Calculated properties

HSE predicts that interstitial-type O defect near the boundary of non-crystalline Hf0.5Zr0.5O2 on non-crystalline SiO2 (4.0 Å into the amorphous Hf0.5Zr0.5O2 from interface 1, bonded to 3 Hf + 1 O at charge +2, bonded to 1 Hf + 1 Si at charge -2) (remark: one site in one model; a metastable level; the glass itself may hold the carrier; includes a wider rearrangement of the stack; not converged with the cell's size; its depth differs with its charge; this method missed its lab check) has a -1/-2 trap level above the valence band edge of amorphous Hf0.5Zr0.5O2 of 0.95 eV, a depth of the (-1/-2) defect level below the conduction band edge of amorphous Hf0.5Zr0.5O2 of 4.36 eV, a -1/-2 trap level above the valence band edge of amorphous SiO2 of 1.71 eV and a depth of the (-1/-2) defect level below the conduction band edge of amorphous SiO2 of 5.76 eV.